pre-reaction complex of the gas-phase protolysis InF3 + HCOOH → In(HCOO)F2 + HF, S = 0
functional: ωB97X-D3(BJ)
separation of the hydrogen and fluorine atoms between which the reaction forms a bond: 1.45 Å
H–F Mayer BO (bond made in the reaction): 0.20

product complex (PC) for IrF6 + HI → IrF5I + HF (protolysis, gas phase), quartet spin state
functional: ωB97X-D3(BJ)
separation of the hydrogen and fluorine atoms between which the reaction forms a bond: 0.97 Å
H–F Mayer BO (bond made in the reaction): 0.83

gas-phase silylation TS for WOF4 + SiH4 → WO(SiH3)F3 + HF, on the singlet potential energy surface
functional: ωB97X-V
forming H–F bond length: 1.22 Å
MBO of the forming H–F bond: 0.36

TiF4···HN(CH3)2 reactant complex on the gas-phase protonolysis pathway to Ti(N(CH3)2)F3 + HF, S = 0
functional: ωB97X-D3(BJ)
separation of the hydrogen and fluorine atoms between which the reaction forms a bond: 2.73 Å
H–F Mayer BO (bond made in the reaction): 0.00

the gas-phase abstraction WOF4 + H → WOF3 + HF
functional: ωB97X-D3(BJ)
d(H–F) of the new bond in the second product: 0.93 Å
H–F Mayer bond order in the second product (new bond): 0.97

gas-phase reaction MoOF4 + SiF(OH)(OSiH3)2 → MoO(OSiF(OSiH3)2)F3 + HF, second reactant: a molecular model of a silanol beside a fluoride; surface modeled: silica
functional: ωB97X-D3(BJ)
d(H–F) of the new bond in the second product: 0.93 Å
H–F Mayer bond order in the second product (new bond): 0.97

product complex (PC) for MoF5 + HCl → MoClF4 + HF (protolysis, gas phase), 2S+1 = 2
functional: ωB97X-D3(BJ)
separation of the hydrogen and fluorine atoms between which the reaction forms a bond: 0.94 Å
H–F Mayer BO (bond made in the reaction): 0.90

gas-phase reaction HF + Si(NH2)4 → NH3 + SiF(NH2)3, second reactant: a molecular model of an amino group; surface modeled: silicon nitride
functional: ωB97X-D3(BJ)
H–F bond distance (reacting bond, first reactant): 0.93 Å
Mayer bond order of the first reactant's reacting hydrogen–fluorine bond: 0.97
length of the reacting Si–N bond in the second reactant: 1.72 Å
BO_Mayer(Si–N) of the reacting bond in reactant 2: 1.18
Hirshfeld (stockholder) charge of silicon in the second reactant: 0.46 e

first-order saddle point on the gas-phase reaction path from WF6 + SiF(OH)(OSiH3)2 to W(OSiF(OSiH3)2)F5 + HF, singlet path; second reactant: a molecular model of a silanol beside a fluoride; surface modeled: silica
functional: ωB97X-D3(BJ)
forming H–F bond length: 1.08 Å
MBO of the forming H–F bond: 0.59

the gas-phase reaction HF + cyclo[OSiH2OSiH2] → HOSiH2OSiH2F, second reactant: a molecular model of a siloxane ring of two Si; surface modeled: silica
functional: ωB97X-D3(BJ)
H–F bond distance (reacting bond, first reactant): 0.93 Å
Mayer bond order of the first reactant's reacting hydrogen–fluorine bond: 0.97
length of the reacting Si–O bond in the second reactant: 1.68 Å
BO_Mayer(Si–O) of the reacting bond in reactant 2: 1.06
Hirshfeld charge of the reacting Si atom in the second reactant: 0.5 e

NbF5···(CH3)2NNH2 reactant complex on the gas-phase protonolysis pathway to Nb(CH3N(CH3)NH)F4 + HF, S = 0
functional: ωB97X-D3(BJ)
separation of the hydrogen and fluorine atoms between which the reaction forms a bond: 2.24 Å
H–F Mayer BO (bond made in the reaction): 0.00

gas-phase TS for protolytic formation of MoO2ClF from MoO2F2 and HCl with release of HF, on the singlet potential energy surface
functional: ωB97X-D3(BJ)
forming H–F bond length: 1.26 Å
MBO of the forming H–F bond: 0.31

reactant-complex minimum on the gas-phase potential energy surface for MoF6 + Si(NH2)(OSiH3)3 → Mo(NHSi(OSiH3)3)F5 + HF, singlet; second reactant: a molecular model of an amino group on oxide; surface modeled: silicon oxynitride
functional: ωB97X-D3(BJ)
separation of the hydrogen and fluorine atoms between which the reaction forms a bond: 2.28 Å
H–F Mayer BO (bond made in the reaction): 0.00

pre-reaction complex of the gas-phase protolysis TiF4 + HCOOH → Ti(HCOO)F3 + HF, S = 0
functional: ωB97X-D3(BJ)
separation of the hydrogen and fluorine atoms between which the reaction forms a bond: 1.71 Å
H–F Mayer BO (bond made in the reaction): 0.07

the reactant complex of the gas-phase protolysis NbF5 + N2H4 → Nb(NH2NH)F4 + HF, singlet
functional: ωB97X-D3(BJ)
separation of the hydrogen and fluorine atoms between which the reaction forms a bond: 2.38 Å
H–F Mayer BO (bond made in the reaction): 0.00

gas-phase TS for protolytic formation of TaClF4 from TaF5 and HCl with release of HF, on the singlet potential energy surface
functional: ωB97X-D3(BJ)
forming H–F bond length: 1.20 Å
MBO of the forming H–F bond: 0.39